crystal	case	theory	remark	result
low-density amorphous InGaZnO$_4$ (5.24 g/cm³)	In atom (bonded to 6 O at 2.04 to 2.43 Å), defect-free, quenched sample 7	r²SCAN with semicore states	such values missed their lab check, which had only other elements; a learned potential made the glass; the sign means little, as η is near 1	¹¹⁵In C_Q 206 MHz
α-cristobalite SiO2(101) with 4.9 Si-H per nm²	etch step (*O)3SiH + HF(g) + NH3(g) → (*O)2SiHF + *OH + NH3(g) (HF breaking the Si-O back bond, with NH3 as the proton's relay), 1.63 nm² cell	RPBE//r²SCAN+rVV10	not checked against measurements; a better way to the gas may need less	desorption energy E$_{des}$ of the volatile product 0.24 eV